Calculations on hydrolytic Si–N scission mediated by aqueous NH₃ in a Si(NH₂)(OH)₂-N(SiH₃)₂ cluster representing silicon nitride (3 further explicit waters, etchant at 1 mol/L, associative path) with ωB97M-V/SMD//B3LYP-D4 (remark: this method missed its lab check; in ωB97M-V/SMD it lies below a neighboring minimum, so is no barrier from that side) yield a Gibbs energy of the third transition state relative to the separated reactants (H transfer, 25 °C) of 59.7 kJ/mol and a Gibbs energy of the fourth transition state relative to the separated reactants (Si-N breaks and H transfer, 25 °C) of 60.1 kJ/mol. Calculations on the aqueous cleavage of the Si-O bond of Si(OH)3-OB(OH)3⁻ (a cluster model of borosilicate glass) by HF2⁻ with NH4⁺ (3 further explicit waters, etchant at 1 mol/L, its parts already together, associative path) with PBE0-D3(BJ)/SMD//B3LYP-D4 (remark: this method missed its lab check; in ωB97M-V/SMD it lies below a neighboring minimum, so is no barrier from that side) yield a Gibbs energy of the third transition state relative to the separated reactants (Si-O breaks, 25 °C) of 19.4 kJ/mol. With LC-ωPBE-D3(BJ)/SMD//B3LYP-D4, we obtain for the wet-etch reaction in which liquid water breaks the Ge-Ge bond of germanium modeled as a Ge(OH)₂F-GeH₃ cluster (3 further explicit waters, in pure water, associative path) (remark: this method missed its lab check; in ωB97M-V/SMD it lies below a neighboring minimum, so is no barrier from that side) a Gibbs energy of the third transition state relative to the separated reactants (H transfer, 25 °C) of 165.3 kJ/mol. Calculations on the reaction of GeF₃-NH₂ (a model cluster for the oxidized germanium nitride surface) with H₂O₂ in water that breaks the Ge–N bond without O–O cleavage (3 further explicit waters, etchant at 1 mol/L, associative path) with ωB97M-V/SMD//B3LYP-D4 (remark: this method missed its lab check; in ωB97M-V/SMD it lies below a neighboring minimum, so is no barrier from that side) yield a Gibbs energy of the third transition state relative to the separated reactants (H transfer, 25 °C) of -0.6 kJ/mol. With ωB97M-V/C-PCM//B3LYP-D4, we obtain for acid hydrolysis of the Si–O bond in the SiO₂ cluster model SiF₃-OSiH₃ by aqueous H₃O⁺ (2 further explicit waters, etchant at 1 mol/L, associative path) (remark: this method missed its lab check; in ωB97M-V/SMD it lies below a neighboring minimum, so is no barrier from that side; probably too high, as the hydronium must stay beside the bond) a Gibbs energy of the third transition state relative to the separated reactants (Si-O breaks, 25 °C) of 69.0 kJ/mol. Calculations on the cleavage of the In–O bond by H₂O₂ (O–O bond retained) in water for the InF₂(H₂O)-OIn(OH)₂(H₂O) cluster model of In₂O₃ (3 further explicit waters, etchant at 1 mol/L, a path on which the metal first binds the new group) with PBE0-D3(BJ)/SMD//B3LYP-D4 (remark: this method missed its lab check; a structure keeps a stray imaginary mode; includes the metal's uptake of water; the metal may hold too few waters; forms with a further bridge, which can be much lower, were left out) yield a Gibbs energy of the third transition state relative to the separated reactants (In-O breaks, 25 °C) of -10.4 kJ/mol. Calculations on the aqueous cleavage of the Si-N bond of SiF3-NHSiH3 (a cluster model of silicon nitride) by H3PO4 (2 further explicit waters, etchant at 1 mol/L, associative path) with ωB97M-V/SMD//B3LYP-D4 (remark: this method missed its lab check; no saddle was found, so a constrained structure stands in for it) yield a Gibbs energy of the third transition state relative to the separated reactants (Si-N breaks, 25 °C) of 15.4 kJ/mol. Calculations on the aqueous SiF₃-OSi(OH)₃ + HF reaction (Si–O cleavage, SiO₂ cluster model) (4 further explicit waters, etchant at 1 mol/L, associative path) with r²SCAN-D4/SMD//B3LYP-D4 (remark: this method missed its lab check; in ωB97M-V/SMD it lies below a neighboring minimum, so is no barrier from that side) yield a Gibbs energy of the third transition state relative to the separated reactants (H transfer, 25 °C) of -12.1 kJ/mol.